Computed values

crystal	space group	system	functional	Seebeck coefficient at 600 K and a carrier concentration of 1e+18 cm⁻³ [μV/K]	Seebeck coefficient at 600 K and a carrier concentration of 1e+19 cm⁻³ [μV/K]	Seebeck coefficient at 600 K and a carrier concentration of 1e+20 cm⁻³ [μV/K]
beryllium cadmium tin arsenide (BeCdSn2As4)	I-4	electrons	HSE06+SOC	-348	-204	-108
Sr2Ge3O8	C2/m	electrons	HSE06+SOC	-459	-265	-101